Calculated properties

chromous fluoride (P2_1/c) / r²SCAN+U and HSE06 / highest LO frequency of the IR-active modes 621 1/cm
CsAlSiO4 (Pna2_1) / r²SCAN / highest LO frequency of the IR-active modes 1163 1/cm
yttrium zirconate pyrochlore / r²SCAN / highest LO frequency of the IR-active modes 694 1/cm
CoSnF4 (P-1) / r²SCAN+U and HSE06 / highest LO frequency of the IR-active modes 514 1/cm
SrAgBiSe3 (P21/m) / r²SCAN and r²SCAN+rVV10 / highest LO frequency of the IR-active modes 184 1/cm
Na3CoO3 (P-1) / r²SCAN+U and HSE06 / highest LO frequency of the IR-active modes 736 1/cm
zirconium orthogermanate (I4_1/amd) / r²SCAN / highest LO frequency of the IR-active modes 897 1/cm
hexagonal gallium monophosphide / r²SCAN / highest LO frequency of the IR-active modes 396 1/cm; vs expt.: GaP (zincblende, F-43m): zone-centre LO phonon = 402 cm⁻¹ (298 K)
Ag2SiS3 (P2_1/c) / r²SCAN / highest LO frequency of the IR-active modes 592 1/cm
Ba4Sn3O10 (Cmce) / r²SCAN / highest LO frequency of the IR-active modes 791 1/cm
NiGaCrO4 (Imma) / r²SCAN+U and HSE06 / highest LO frequency of the IR-active modes 751 1/cm
AgMg2GaSe4 (I-42m) / r²SCAN and r²SCAN+rVV10 / highest LO frequency of the IR-active modes 324 1/cm
ordered Mg0.5Hg0.5Se (Pna2_1) / r²SCAN and r²SCAN+rVV10 / highest LO frequency of the IR-active modes 316 1/cm
CdPtF6 (R-3) / r²SCAN / highest LO frequency of the IR-active modes 636 1/cm
Ba3FeNb2O9 (C2/m) / r²SCAN+U and HSE06 / highest LO frequency of the IR-active modes 785 1/cm
Sr2Pb (Pnma) / r²SCAN / highest LO frequency of the IR-active modes 126 1/cm
Li2In2GeSe6 (Cc) / r²SCAN and r²SCAN+rVV10 / highest LO frequency of the IR-active modes 331 1/cm
MnHf(AsO4)2 (I-4m2) / r²SCAN+U and HSE06 / highest LO frequency of the IR-active modes 941 1/cm
BaGeV2O8 (C2/m) / r²SCAN / highest LO frequency of the IR-active modes 1013 1/cm
CaSnV2O8 (C2/m) / r²SCAN / highest LO frequency of the IR-active modes 1016 1/cm
Ag2GeTe2Se (Cmc21) / r²SCAN and r²SCAN+rVV10 / highest LO frequency of the IR-active modes 249 1/cm
Sr3Sb2Te2S4 (R-3m) / r²SCAN and r²SCAN+rVV10 / highest LO frequency of the IR-active modes 292 1/cm
Cu2CdGeTe2S2 (C2) / r²SCAN / highest LO frequency of the IR-active modes 345 1/cm
Bi3B5O12 (Pnma) / r²SCAN and r²SCAN+rVV10 / highest LO frequency of the IR-active modes 1445 1/cm